| compound | functional | remark | distance to the nearest Ru atom (at the easiest hop's saddle) [Å] | height above the clean surface's outermost atom (at the easiest hop's saddle) [Å] | Bader charge (at the easiest hop's saddle) [e] | magnitude of its Hirshfeld spin moment (at the easiest hop's saddle) [μB] |
|---|---|---|---|---|---|---|
| Co monomer on Ru(0001) with a quarter of the first-layer atoms replaced by Zr | r²SCAN+rVV10 | the added element's arrangement is assumed | 2.26 | 1.66 | -0.03 | 2.09 |